compound & functional & remark & surface reaction energy ΔE, each adsorbate in its own cell [eV] \\
\hline
the reaction CH3C(C)C(C)CH3* + O* → CH3C(C)C(C)CH2* + OH* on Ru(10-11) & RPBE//rev-vdW-DF2 & not checked against measurements & 0.95 \\